DFT results

[r2SCAN+U] monoclinic Fe₃O₈VZn₂ in C2/m, #12: Bader volume averaged over Zn sites = 10.8 Å^3, Bader volume averaged over Fe sites = 7.5 Å^3, Bader volume averaged over V sites = 7.7 Å^3, Bader volume averaged over O sites = 12.3 Å^3
[DFT-r2SCAN] hexagonal Ge₆Mn₆Zn in P6/mmm, #191: Bader volume averaged over Mn sites = 11.4 Å^3, Bader volume averaged over Zn sites = 13.9 Å^3, Bader volume averaged over Ge sites = 17.6 Å^3